| formula | symmetry | case | functional | remark | substitution energy [eV] |
|---|---|---|---|---|---|
| Hg3Te2Cl2 | I213 | I substituting for Te, 1 in 8 | rMS-RPBEl | doubtful: it includes the strain energy of another functional's geometry | 1.39 |
| YSc2InN4 | Pmmm | Ga substituting for In, 1 in 4 | GGA-PBEsol | - | -0.43 |
| L12 PtCu3 | - | zirconium replacing platinum, substituted fraction x = 1/8 | SG4 | doubtful: it includes the strain energy of another functional's geometry | 0.48 |
| Ga6P2AsSb3 | #156 | silicon replacing antimony (site 2 of 3), substituted fraction x = 1/9 | r²SCAN | doubtful | 0.38 |
| Sr3Ti2RuO9 | #65 | vanadium replacing titanium, substituted fraction x = 1/4 | GGA-PBEsol | doubtful | 1.76 |
| ordered Ga0.4Al0.6P | #119 | sulfur replacing phosphorus (site 1 of 3), substituted fraction x = 1/25 | PBEsol+D3(BJ) | doubtful: it includes the strain energy of another functional's geometry | -0.20 |
| C15 TaV2 | #227 | niobium replacing tantalum, substituted fraction x = 1/8 | PET-OMat-S (machine-learned potential) | - | 0.18 |
| Pd3Au8 | #12 | silver replacing gold (site 3 of 4), substituted fraction x = 1/24 | HSE | - | -0.08 |
| MnFe2Al | #139 | zinc replacing aluminum, substituted fraction x = 1/8 | SevenNet-0 (machine-learned potential) | - | 1.08 |
| Ti8N3O | #12 | carbon replacing nitrogen (site 1 of 2), substituted fraction x = 1/9 | PET-OMat-S (machine-learned potential) | - | 1.86 |
| SnGe5 | #1 | bismuth replacing tin (site 2 of 2), substituted fraction x = 1/6 | HSE | - | 1.08 |
| Sb2SSeTe | - | germanium replacing antimony (site 4 of 6) in a sheet, substituted fraction x = 1/18 | optB86b-vdW | doubtful: it includes the strain energy of another functional's geometry | 0.74 |
| SrAl4O7 | #15 | selenium replacing aluminum (site 1 of 2), substituted fraction x = 1/8 | HSE | - | 9.34 |
| keatite (SiO2) | #96 | palladium replacing silicon (site 1 of 2), substituted fraction x = 1/12 | GGA-PBEsol | - | 10.43 |
| Sc8Ru2Al | Cm | Y substituting for Sc (5-fold site), 1 in 24 | r²SCAN | - | 0.15 |
| M'-YTaO4 | #13 | ruthenium replacing tantalum, substituted fraction x = 1/4 | DFT-LDA | doubtful: it includes the strain energy of another functional's geometry | 8.21 |
| MgCuIn4 | #140 | silver replacing magnesium, substituted fraction x = 1/4 | HSE | - | 0.08 |
| HfW2O8 | #164 | molybdenum replacing tungsten, substituted fraction x = 1/6 | r²SCAN | doubtful | 0.68 |
| ordered Ge0.125Si0.875 | #51 | gallium replacing silicon (site 4 of 5), substituted fraction x = 1/28 | DFT-LDA | doubtful: it includes the strain energy of another functional's geometry | 0.52 |
| orthorhombic BeSiN2 | Pna21 | Ge substituting for Si, 1 in 8 | HSE | doubtful: it includes the strain energy of another functional's geometry | 2.60 |
| Al2NP | #26 | carbon replacing nitrogen, substituted fraction x = 1/16 | r²SCAN+D3(BJ)-ATM | - | 3.04 |
| D019 WIr3 | #194 | titanium replacing iridium, substituted fraction x = 1/18 | GGA-PBEsol | - | -0.47 |
| Cs3FeBr5 | I4/mcm | Se substituting for Br (next to 1 Fe), 1 in 20 | HSE | - | 1.70 |
| Ru4Cu3O12 | #204 | phosphorus replacing oxygen, substituted fraction x = 1/24 | r²SCAN+D3(BJ)-ATM | doubtful: it includes the strain energy of another functional's geometry | 2.37 |
| Mg4CuO5 | I4/mmm | Sb substituting for Cu, 1 in 5 | MACE-MPA-0 (machine-learned potential) | - | -0.58 |
| Pt2Zn3Sn2 | #194 | aluminum replacing zinc (9-fold site), substituted fraction x = 1/18 | r²SCAN | - | -0.56 |
| ZrTiVN3 | P3m1 | S substituting for N (next to 3 Ti and 3 V), 1 in 12 | GGA-PBEsol | - | 1.37 |
| ordered Ba2AsCl0.5I0.5 | #10 | sulfur replacing chlorine, substituted fraction x = 1/4 | HSE | - | 1.55 |
| MgLaPt4Al2 | R-3m | Ga substituting for Al, 1 in 8 | TM | doubtful: it includes the strain energy of another functional's geometry | 0.43 |
| Ba3SrNb2O9 | #164 | lutetium replacing barium (12-fold site), substituted fraction x = 1/9 | r²SCAN | doubtful: the cell's symmetry or starting geometry may have kept it from a lower structure | 1.77 |
| ordered In0.6Ga0.4P0.2Sb0.8 | #44 | arsenic replacing antimony (site 1 of 4), substituted fraction x = 1/12 | GGA-PBEsol | - | -0.21 |
| TiNiSb | F-43m | Pt substituting for Ni, 1 in 8 | TM | doubtful: it includes the strain energy of another functional's geometry | -0.13 |